Calculated properties

[PBE0-D3(BJ)] gaseous SiMe3(NH2): coordination bond length Si-C, central atom to ligand = 1.869 angstrom, coordination bond length Si-N, central atom to ligand = 1.732 angstrom, IAO atomic charge at the Si center = 1.31 e, Bader charge of the central Si atom = 2.94 e
[B3LYP-D4/C-PCM] third transition state in the aqueous cleavage of the Si-C bond of Si(OH)3-CH2SiH3 (a cluster model of SiC or SiCO) by H3PO4, 3 further explicit waters, etchant at 1 mol/L, dissociative path; at this point: H transfer: internuclear distance of the scissile Si–C bond to the leaving group = 4.113 angstrom, magnitude of the imaginary vibrational frequency = 621 cm^-1
[B3LYP-D4/C-PCM] intermediate in the aqueous cleavage of the Si-C bond of Si(OH)2F-CH3 (a cluster model of a low-k organosilicate) by HF, 3 further explicit waters, etchant at 1 mol/L, associative path; at this point: adduct: internuclear distance of the scissile Si–C bond to the leaving group = 1.868 angstrom
[B3LYP-D4/C-PCM] first transition state in the aqueous cleavage of the Si-C bond of Si(NH2)3-CH2SiH3 (a cluster model of SiCN) by acid hydrolysis with H3O⁺, 3 further explicit waters, etchant at 1 mol/L, associative path; at this point: Si-O forms and 2 H transfers: internuclear distance of the scissile Si–C bond to the leaving group = 1.872 angstrom, magnitude of the imaginary vibrational frequency = 1184 cm^-1, silicon–oxygen separation along the forming bond = 1.947 angstrom, attack angle relative to the bond to the leaving group = 91 °
[ωB97X-D3(BJ)] gaseous SiMe(NHMe), name: methyl(methylamido)silicon: Si(center)–C(ligand) distance = 1.907 angstrom, r(Si-N) = 1.707 angstrom, C–Si–N valence angle = 99 °
[B3LYP-D4/C-PCM] transition state in the aqueous cleavage of the Si-C bond of Si(OH)3-CH2CH2SiH3 (a cluster model of SiC or SiCO) by HF2⁻, 3 further explicit waters, etchant at 1 mol/L, direct path with no adduct; at this point: Si-F forms, Si-C breaks and H transfer: internuclear distance of the scissile Si–C bond to the leaving group = 2.098 angstrom, magnitude of the imaginary vibrational frequency = 1098 cm^-1, silicon–fluorine separation along the forming bond = 1.727 angstrom, attack angle relative to the bond to the leaving group = 84 °
[B3LYP-D4/C-PCM] first transition state in the aqueous cleavage of the Si-C bond of Si(OH)3-CH2NH2 (a cluster model of a low-k film, as made or after a plasma) by F⁻, 3 further explicit waters, etchant at 1 mol/L, associative path; at this point: Si-F forms: internuclear distance of the scissile Si–C bond to the leaving group = 1.937 angstrom, magnitude of the imaginary vibrational frequency = 185 cm^-1, silicon–fluorine separation along the forming bond = 2.110 angstrom, attack angle relative to the bond to the leaving group = 168 °
[ωB97X-D3(BJ)] the gas-phase reaction Ru(C2H5)Cp(CO) + Si(CH3)(OSiH3)3 → Ru(Si(OSiH3)3)(C2H5)(CH3)Cp(CO), second reactant: a molecular model of a methyl; surface modeled: a low-k organosilicate: distance in the product between the formerly bonded Si and C atoms = 2.60 angstrom, BO_Mayer(Si–C) of the broken bond in the product = 0.13, r_Ru–Si (new bond, product geometry) = 2.34 angstrom, Mayer's bond order for the new ruthenium-silicon bond in the reaction product = 0.80, r_Ru–C (new bond, product geometry) = 2.16 angstrom, Mayer's bond order for the new ruthenium-carbon bond in the reaction product = 0.86
[B3LYP-D4/C-PCM] the intermediate in the aqueous cleavage of the Si-C bond of Si(OH)F2-CH2SiH3 (a cluster model of SiC or SiCO) by water, 3 further explicit waters, in pure water, associative path; at this point: adduct: internuclear distance of the scissile Si–C bond to the leaving group = 1.859 angstrom
[ωB97X-D3(BJ)] transition state of the gas-phase ligand exchange SiCl(CH3)3 + SiH3N(CH3)2 → SiCl(CH3)2(N(CH3)2) + SiH3CH3, S = 0 pathway: interatomic distance R(Si-C) of the incipient bond = 2.21 angstrom, Mayer bond order of the forming Si-C bond = 0.60
[ωB97X-D3(BJ)] transition state of the gas-phase reaction Hf(CH3)2Cp2 + cyclo[NHSiH2NHSiH2] → Hf(NHSiH2NHSiH2(cyclo[CHCHCHCHCH]))(CH3)2Cp, singlet path; second reactant: a molecular model of a silazane ring of two Si; surface modeled: silicon nitride (remark: another of the model's groups binds in the highest saddle, which may lie too low): interatomic distance R(Si-C) of the incipient bond = 2.32 angstrom, Mayer bond order of the forming Si-C bond = 0.37
[ωB97X-D3(BJ)] transition state of the gas-phase reaction HfCpCl3 + cyclo[OSiH2OSiH2OSiH2OSiH2] → Hf(OSiH2OSiH2OSiH2OSiH2(cyclo[CHCHCHCHCH]))Cl3, singlet path; second reactant: a molecular model of a siloxane ring of four Si; surface modeled: silica (remark: another of the model's groups binds in the highest saddle, which may lie too low): interatomic distance R(Si-C) of the incipient bond = 2.14 angstrom, Mayer bond order of the forming Si-C bond = 0.63